{"compound": "LaOs₂Si₂", "space_group": "I4/mmm", "system": "(110) single crystal, in-plane transport perpendicular to [11̄1], fully diffuse surface scattering (p = 0)", "method": "r2SCAN + a Boltzmann size-effect model", "remark": "not checked against measurements; its bulk resistivity comes from a calculation that missed its lab check", "film resistivity ρ at t = 5 nm, T = 295 K [uOhm cm]": 38.3, "film resistivity ρ at t = 10 nm, T = 295 K [uOhm cm]": 30.4, "film resistivity ρ at t = 20 nm, T = 295 K [uOhm cm]": 26.4}
{"compound": "the gas-phase dissociation TiCl4(PMe3)⁻ → TiCl3(PMe3) + Cl⁻", "method": "ωB97M-V//ωB97X-D3(BJ)", "remark": "not checked against measurements; far from the other functionals", "dissociation energy (T = 0 K) [eV]": 2.24}
{"compound": "P42/nmc-phase ZrO₂ whose cation sites are 3.12% Mg and whose O sites are 1.56% vacant, the vacancies compensating the dopant", "system": "ε_xx = ε_yy = -2% referred to the polar phase's (111) plane, this phase's own lowest-energy orientation, one SQS realization, Zr₃₁MgO₆₃", "method": "HSE06 on r2SCAN+rVV10 geometries", "remark": "the same calculation in r2SCAN+rVV10 missed its lab check", "relative energy with respect to the ferroelectric Pca2_1 film [meV per formula unit]": 1.9}
{"compound": "alpha-quartz SiO₂", "space_group": "P3₂21", "system": "pair made of silicon-site boron and silicon-site magnesium (BSi–MgSi), charge -2, spin 1/2, about C1 symmetry, nucleus: Mg with 4 O at 1.87 to 2.00 Å, part of the defect, 2.0 Å from the atom with the most spin", "method": "HSE06 hybrid DFT", "remark": "the isotropic part lacks core polarization", "²⁵Mg HFC principal component A_ii (smallest in magnitude) [MHz]": 2.35, "²⁵Mg A-tensor eigenvalue ranked second by absolute value [MHz]": 3.07, "²⁵Mg HFC principal component A_ii (largest in magnitude) [MHz]": 3.21}